DFT-r2SCAN predicts that nickel monogermanide in P4/nmm has a minimum anti-site pair energy of 1.47 eV.
DFT-r2SCAN predicts that cubic Laves phase erbium dialuminide has a minimum anti-site pair energy of 3.47 eV.
r2SCAN+rVV10 gives orthorhombic bismuth metasilicate in Cmc21 a minimum anti-site pair energy of 2.54 eV.
DFT-r2SCAN predicts that CoNiSi in Pnma has a minimum anti-site pair energy of -0.01 eV.
DFT-r2SCAN predicts that Cd4BeTe5 in I-4 has a minimum anti-site pair energy of 0.25 eV.
DFT-r2SCAN predicts that CuBSeS in Cc has a minimum anti-site pair energy of 2.26 eV.
DFT-r2SCAN predicts that MnRh in Pm-3m has a minimum anti-site pair energy of 1.78 eV.
DFT-r2SCAN predicts that Fe3Al13 in R3c has a minimum anti-site pair energy of 0.99 eV.
DFT-r2SCAN gives half-Heusler TiPtSn (elements: metals) a minimum anti-site pair energy of 2.86 eV.
r2SCAN+rVV10 gives La3SbSe2 in Immm a minimum anti-site pair energy of 6.78 eV.
DFT-r2SCAN gives CrB-type PrNi (remark: another defect is cheaper) a minimum anti-site pair energy of 3.40 eV.
DFT-HSE06 gives CuCdAlS3 in Cm a minimum anti-site pair energy of 0.29 eV.
DFT-r2SCAN predicts that Ta2Ge in Pnma has a minimum anti-site pair energy of 4.39 eV.
DFT-r2SCAN predicts that MgZr3O in Cmcm has a minimum anti-site pair energy of 0.79 eV.
DFT-r2SCAN gives ordered Mn3Ge0.5Si0.5 in P4/mmm a minimum anti-site pair energy of 0.05 eV.
DFT-r2SCAN predicts that wurtzite-stannite Cu2HgSiS4 has a minimum anti-site pair energy of 0.39 eV.
DFT-r2SCAN gives GaSiTe in R-3m a minimum anti-site pair energy of 0.75 eV.
DFT-r2SCAN gives Ni2ZnGa in Fm-3m a minimum anti-site pair energy of 0.11 eV.
DFT-r2SCAN gives CaAl2Si2-type BaCd2As2 in P-3m1 a minimum anti-site pair energy of 3.10 eV.
r2SCAN+rVV10 predicts that KSmSe2 in R-3m has a minimum anti-site pair energy of 2.09 eV.
r2SCAN+rVV10 gives HgGa4Sb4Te in R3m a minimum anti-site pair energy of 0.11 eV.
DFT-r2SCAN predicts that Fe8Co in I4/mmm has a minimum anti-site pair energy of 0.04 eV.
r2SCAN+rVV10 predicts that RuMo2Te4 in P1 has a minimum anti-site pair energy of -0.43 eV.
DFT-r2SCAN predicts that V2MnSi6 in C222 has a minimum anti-site pair energy of 0.20 eV.
DFT-r2SCAN gives Fe4Co5 in I4/mmm a minimum anti-site pair energy of 0.10 eV.
DFT-r2SCAN predicts that Hf2Al4C5 in R-3m has a minimum anti-site pair energy of 2.82 eV.
DFT-r2SCAN predicts that YNiAl4Ge2 in R-3m has a minimum anti-site pair energy of 1.86 eV.
DFT-HSE06 gives HfNbN3 in Pnma a minimum anti-site pair energy of 0.54 eV.
DFT-r2SCAN predicts that Mg2NbN3 in C2/c has a minimum anti-site pair energy of 1.11 eV.
DFT-r2SCAN predicts that chalcopyrite ZnGeP2 in I-42d has a minimum anti-site pair energy of 1.06 eV.
r2SCAN+rVV10 gives In2TeSe4 in C2/m (elements: metals) a minimum anti-site pair energy of 1.59 eV.
r2SCAN+rVV10 gives Hg4BeTe5 in I-4 (elements: metals) a minimum anti-site pair energy of 0.26 eV.